SiGe (P3m1), neutral germanium-on-silicon antisite (site 3 of 4), simulation box of 32 atoms; DFT (PBE); theoretical largest spacing between adjacent energy levels near the Fermi level 0.245 eV; theoretical E_gap (HOMO-LUMO) 0.245 eV; vs experimental value: Si0.5Ge0.5 (alloy, amorphous): optical gap = 1.45 eV (film, hydrogenated a-Si,Ge:H, about 50 at.% Ge, glow discharge, Tauc plot)